Mo(110), with half a layer of O in threefold hollows (2×1), surface Mo atom (bonded to O and 10 Mo, and to 2 C of the adsorbate; 0.9 Å below the adsorbate-free surface's top heavy atom) beside intact adsorbed CoCp(CO)2, coverage 0.89 per nm² by RPBE ΔSCF on r2SCAN+rVV10 geometries (remark: its lab check passed, but had no case like this) -> Mo 3d5/2 core-electron binding energy (CEBE) from E_F on a scale anchored to one measured line 228.29 eV, Mo 3d5/2 core-level shift with respect to the substrate line 0.40 eV